r2SCAN gives TiAgAl2 (P-6m2) a formation energy of -0.22 eV per atom. PBEsol gives Cu2TlS2 (I4/mmm) a formation energy of -0.29 eV per atom. PBE predicts that Pt3Pd (Pm-3m) (remark: doubtful: it includes the strain energy of another functional's geometry) has a formation energy of -0.02 eV per atom. PBEsol predicts that ordered In0.5Ga0.5O (R-3m) has a formation energy of -1.54 eV per atom.